Simulation summary

LiMgVF₇ [P1] by r2SCAN+U → volumetric mass density 3.26 g/cm3, formation energy ΔE_cp relative to the most competing phases 29 meV per atom
Na₂Si₂O₅ [Ccc2] by HSE06 hybrid DFT → computed E_g 6.21 eV